## clean (110) surface of molybdenum, tetrakis(dimethylamido)molybdenum adsorbed on a full inhibitor layer of bis(dimethylamino)dimethylsilane (bound by SiMe2(NMe2)2 → SiC6H17N2* + ½ H2; 2.0 per nm²), less one molecule per cell,, at a gas pressure of 10 Pa, in a 1.54 nm² simulation cell
transition-state theory on r2SCAN+rVV10 results
remark: not checked against measurements; the inhibitors move aside, over an unknown barrier; with estimated vibrations
log10 of the equilibrium fractional coverage of the molecular (non-dissociated) precursor state at 250 °C, ignoring its reactions: -1.6